First-principles data

| Formula | Functional | Remark | Result |
|---|---|---|---|
| I$\bar{4}$2d CuAlSe$_{2}$(103) on an I$\bar{4}$2d CuInSe$_{2}$(103) substrate | r2SCAN+rVV10 | - | work of separation 1.50 J/m²; shortest distance across 2.40 Å; interface dipole 0.00197 eV |
| Fd-3m Gd2Ti2O7(110) on F-43m GaAs(110) | r2SCAN+rVV10 | - | work of separation 0.519 J/m²; shortest distance across 1.94 Å; interface dipole -1.62 eV |
| Pm$\bar{3}$m ScAl$_{3}$(111) on a Pna2$_{1}$ MgGeN$_{2}$(010) substrate | r2SCAN+rVV10 | this method failed a lab check: work of separation | work of separation 2.04 J/m² |
| Fm$\bar{3}$m Ca(111) on a Cmcm CaAg(010) substrate | r2SCAN+rVV10 | - | work of separation 0.915 J/m²; shortest distance across 3.30 Å; contact potential 0.259 eV |